Simulation summary

Formula & Space group & lab value & Theory & Calculated VBM–CBM gap [eV] \\
\hline
SiC & R-3m & SiC (2H, P63mc): band gap 3.33 eV & AM05 & 0.31 \\
rhombohedral ordered Ga$_{0.5}$Al$_{0.5}$N & R3m, #160 & - & PBE & 2.80 \\